PBEsol gives ScHf<sub>3</sub>Zr<sub>2</sub> [P-62m, #189] a formation energy from the elements of 0.0 eV atom⁻¹.

MS1 predicts that MoTaC<sub>2</sub> [P3m1, #156] has a formation energy from the elements of 0.1 eV atom⁻¹.

r2SCAN predicts that V<sub>3</sub>Mn<sub>2</sub>Fe [P4/mmm, #123] (remark: doubtful) has a formation energy from the elements of -0.2 eV atom⁻¹.

r2SCAN gives LaGa<sub>4</sub> [I4/mmm, #139] a formation energy from the elements of -0.6 eV atom⁻¹.

HSE06 gives K<sub>2</sub>SrMg<sub>2</sub>S<sub>4</sub> [C2/m, #12] a formation energy from the elements of -1.6 eV atom⁻¹.

r²SCAN+rVV10 gives Ni<sub>2</sub>Ta<sub>4</sub>S<sub>11</sub>O [Cm, #8] (remark: doubtful: it includes the strain energy of another functional's geometry) a formation energy from the elements of -1.0 eV atom⁻¹.

HSE06 predicts that Ca<sub>2</sub>YLuCo<sub>4</sub>Ge<sub>4</sub> [C2/m, #12] has a formation energy from the elements of -0.2 eV atom⁻¹.

r2SCAN predicts that Pb<sub>2</sub>Sn<sub>3</sub>HgS<sub>6</sub> [Cm, #8] has a formation energy from the elements of -0.5 eV atom⁻¹.

r²SCAN+rVV10 predicts that Ta<sub>5</sub>Ni<sub>2</sub> [I4/mmm, #139] has a formation energy from the elements of -0.1 eV atom⁻¹.

MACE-MPA-0 (machine-learned potential) gives Pd<sub>2</sub>CuIn [P4/mmm, #123] a formation energy from the elements of -0.4 eV atom⁻¹.

r2SCAN gives disodium tellurate [I-42m, #121] a formation energy from the elements of -1.4 eV atom⁻¹. In the lab, Na2TeO4 (phase not stated) shows a formation enthalpy of -313 kcal/mol (298 K).

mBEEF gives YTlGeI<sub>6</sub> [P312, #149] a formation energy from the elements of -1.1 eV atom⁻¹.

optB88-vdW predicts that BaSrSc<sub>2</sub>Te<sub>6</sub> [Cm, #8] has a formation energy from the elements of -1.3 eV atom⁻¹.

r²SCAN+rVV10 gives Ta<sub>3</sub>NbNi<sub>2</sub> [Fmm2, #42] a formation energy from the elements of -0.2 eV atom⁻¹.

vdW-DF2 predicts that Ba<sub>2</sub>Bi<sub>2</sub>O<sub>5</sub> [Ima2, #46] (remark: doubtful: it includes the strain energy of another functional's geometry) has a formation energy from the elements of -2.1 eV atom⁻¹.

BLYP predicts that Ba2Pd2Si3Ge3 [C2] has a formation energy from the elements of -0.4 eV atom⁻¹.

SevenNet-l3i5 (machine-learned potential) predicts that Sr<sub>2</sub>MgCdAl<sub>8</sub> [Immm, #71] has a formation energy from the elements of -0.1 eV atom⁻¹.

r2SCAN predicts that CsMgAgO<sub>2</sub> [Cmme, #67] has a formation energy from the elements of -1.6 eV atom⁻¹.

r2SCAN gives Al<sub>2</sub>Zr<sub>2</sub>O<sub>7</sub> [Fd-3m, #227] a formation energy from the elements of -2.8 eV atom⁻¹.

TPSS gives Cs<sub>2</sub>K<sub>2</sub>ZnBi<sub>2</sub> [R-3m, #166] (remark: doubtful: it includes the strain energy of another functional's geometry) a formation energy from the elements of -0.4 eV atom⁻¹.

SevenNet-0+D3(BJ) (machine-learned potential) gives LiLu<sub>2</sub>NbO<sub>6</sub> [R3, #146] a formation energy from the elements of -3.2 eV atom⁻¹.

PBEsol gives ZrAuIn [P63mc] a formation energy from the elements of -0.5 eV atom⁻¹.

HSE06 predicts that NbTi [Cmmm] (remark: doubtful: it includes the strain energy of another functional's geometry) has a formation energy from the elements of 0.1 eV atom⁻¹.

r2SCAN gives In<sub>2</sub>Ga<sub>5</sub>P<sub>3</sub>Sb<sub>4</sub> [R3m, #160] a formation energy from the elements of -0.3 eV atom⁻¹.